Simulation summary

HSE06 on r2SCAN+rVV10 geometries predicts that polar orthorhombic (Pca21) HfO$_2$ with Ga on 12.5% of the cation sites and Nb on 12.5% of the cation sites (stress-free, one quasi-random Hf24Ga4Nb4O64 cell, uniform polarization reversal with oxygen crossing the cation planes, through Pbcm) has a calculated band gap E$_g$ (at the transition state) of 4.49 eV. DD-PBE0 on r2SCAN+rVV10 geometries predicts that RP Ba$_2$ZrO$_4$ ((001) film at +2% biaxial strain, space group P42/ncm) (remark: not checked against measurements) has a calculated band gap E$_g$ of 4.98 eV. HSE06 on r2SCAN+rVV10 geometries predicts that polar orthorhombic (Pca21) Hf0.5Zr0.5O2 with Gd on 6.25% of the cation sites and compensating vacancies on 1.56% of the O sites ((111) film at -2% biaxial strain, one quasi-random Hf15Zr15Gd2O63 cell) (remark: not checked against measurements; 4f levels left out) has a calculated band gap E$_g$ (counting any defect levels) of 4.84 eV. HSE06 on r2SCAN+rVV10 geometries gives polar orthorhombic (Pca21) ZrO2 ((101) film at -3% biaxial strain) (remark: not checked against measurements) a calculated band gap E$_g$ of 5.51 eV. HSE06 on r2SCAN+rVV10 geometries predicts that polar orthorhombic (Pca21) HfO2 with Sr on 3.12% of the cation sites and compensating vacancies on 1.56% of the O sites (clamped to the polar phase's (111) plane at -1% biaxial strain, in its own lowest orientation, one quasi-random Hf31SrO63 cell) (remark: not checked against measurements) has a calculated band gap E$_g$ (counting any defect levels) of 5.30 eV. DD-PBE0 on r2SCAN+rVV10 geometries gives rutile TiO2 with 3 Sc for Ti and 1 interstitial Sc in 16 formula units (lowest arrangement found, stress-free, space group P1) (remark: not checked against measurements; the rutile cell can't hold a distortion that may lower it) a calculated band gap E$_g$ of 3.86 eV. HSE06 on r2SCAN+rVV10 geometries gives wurtzite AlN containing 33.3 at.% gadolinium relative to total cations ((0001) film at -3% biaxial strain, one quasi-random Al32Gd16N48 cell) (remark: this method missed its lab check; 4f levels left out) a calculated band gap E$_g$ (counting any defect levels) of 3.78 eV. r2SCAN+rVV10 predicts that anatase-phase TiO$_2$ in which zirconium replaces 4 of the titanium atoms in 8 formula units (one quasi-random cell, stress-free, space group P21) (remark: not checked against measurements) has a calculated band gap E$_g$ of 2.73 eV. HSE06 on r2SCAN+rVV10 geometries gives rutile TiO2 with 3 Ga for Ti and 1 interstitial Ga in 16 formula units (lowest arrangement found, stress-free, space group P1) (remark: not checked against measurements; the rutile cell can't hold a distortion that may lower it) a calculated band gap E$_g$ of 3.84 eV. DFT-PBEsol gives cubic rocksalt (B1) AlN with 33.3% dysprosium substitution on the cation sublattice (stress-free, one quasi-random Al32Dy16N48 cell) (remark: the same calculation in HSE06 missed its lab check; 4f levels left out) a calculated band gap E$_g$ (counting any defect levels) of 1.57 eV. r2SCAN+rVV10 predicts that the (10$\bar{1}$0) 180° domain boundary of R3c LiTaO$_3$ (the X wall, at -1% biaxial strain across the polar axis) (remark: not checked against measurements) has a calculated band gap E$_g$ (of a single domain, on the supercell's k-mesh) of 4.41 eV, a calculated band gap E$_g$ (with the walls, on the supercell's k-mesh) of 4.01 eV, a VBM shift relative to a single domain of 0.05 eV and an E$_c$ − E$_c$(single domain) of -0.36 eV. DFT (LDA) gives layered hexagonal (held flat) ZnO (clamped to the wurtzite phase's (0001) plane at +2% biaxial strain) (remark: the same calculation in HSE06 missed its lab check) a calculated band gap E$_g$ of 1.09 eV. HSE06 on r2SCAN+rVV10 geometries gives a vertical heterostructure of anti-aligned MoS$_2$ (bottom, AbA) and WS$_2$ (top, BaB) monolayers (sites lettered from the bottom, anions in capitals, strained to a common lattice) (remark: not checked against measurements) a calculated band gap E$_g$ of 1.63 eV. HSE06 on r2SCAN+rVV10 geometries predicts that the tetragonal (P42/nmc) phase of HfO$_2$ doped with Be on 3.12% of cation sites, with 1.56% of the O sites vacant for charge compensation (clamped to the polar phase's (001) plane at -2% biaxial strain, in its own lowest orientation, one quasi-random Hf31BeO63 cell) (remark: not checked against measurements; the tetragonal cell is distorted, and is tetragonal only on average) has a calculated band gap E$_g$ (counting any defect levels) of 5.95 eV. HSE06 on r2SCAN+rVV10 geometries gives a 3-layer stack of WSi2N4 in AbBcBbA BaAcAaB AbBcBbA stacking (sites lettered from the bottom, anions in capitals) (remark: not checked against measurements) a calculated band gap E$_g$ of 2.67 eV. DFT-PBEsol gives zb-Al$_{0.83}$Sc$_{0.17}$N:Gd with Gd on 8.33% of cation sites (stress-free, one quasi-random Al36Sc8Gd4N48 cell) (remark: the same calculation in HSE06 missed its lab check; 4f levels left out) a calculated band gap E$_g$ (counting any defect levels) of 2.78 eV. hybrid DFT (HSE06) predicts that layer-ordered wurtzite GaN with Sc on 16.7% of cation sites, all in every second (0001) cation layer (stress-free, Ga40Sc8N48 cell) (remark: this method missed its lab check) has a calculated band gap E$_g$ (counting any defect levels) of 3.47 eV. DD-PBE0 on r2SCAN+rVV10 geometries gives perovskite SrTiO3 with 1 Sn for Ti in 8 formula units (stress-free, space group R3) (remark: not checked against measurements) a calculated band gap E$_g$ of 3.70 eV. HSE06 on r2SCAN+rVV10 geometries predicts that GaN in the flat-layer P6_3/mmc-type hexagonal structure (planarity imposed), with Mg on 25% and Zr on 25% of cation sites (stress-free, one quasi-random Ga24Mg12Zr12N48 cell) (remark: this method missed its lab check) has a calculated band gap E$_g$ (counting any defect levels) of 2.31 eV. HSE06 on r2SCAN+rVV10 geometries gives monoclinic (P21/c) HfO2 with Al on 6.25% of the cation sites and Nb on 6.25% of the cation sites (clamped to the polar phase's (001) plane at -2% biaxial strain, in its own lowest orientation, one quasi-random Hf28Al2Nb2O64 cell) (remark: not checked against measurements) a calculated band gap E$_g$ (counting any defect levels) of 4.63 eV. HSE06 on r2SCAN+rVV10 geometries gives wurtzite-type AlN containing Hf at 12.5% of cation sites and charge-balancing cation vacancies at 4.17% of cation sites (stress-free, one quasi-random Al40Hf6N48 cell, lowest unconstrained path found for polarization reversal in 48 formula units) a calculated band gap E$_g$ (at the transition state) of 3.96 eV. HSE06 on r2SCAN+rVV10 geometries gives magnesium and titanium co-doped zinc blende AlN, 4.17 at.% Mg and 4.17 at.% Ti on the cation sublattice (stress-free, one quasi-random Al44Mg2Ti2N48 cell) (remark: this method missed its lab check) a calculated band gap E$_g$ (counting any defect levels) of 3.35 eV. HSE06 on r2SCAN+rVV10 geometries gives α-PbO2-type TiO2 with 1 Lu for Ti and 1 Ta for Ti in 8 formula units (lowest arrangement found, stress-free, space group C2) (remark: not checked against measurements; functionals give different forms of the α-PbO2-type cell; the α-PbO2-type cell's phonons weren't tested; 4f levels left out) a calculated band gap E$_g$ of 4.46 eV. DFT-PBEsol predicts that monoclinic (P21/c) Hf0.5Zr0.5O2 with Gd on 12.5% of the cation sites and Ta on 12.5% of the cation sites (stress-free, one quasi-random Hf12Zr12Gd4Ta4O64 cell) (remark: not checked against measurements; 4f levels left out) has a calculated band gap E$_g$ (counting any defect levels) of 3.39 eV.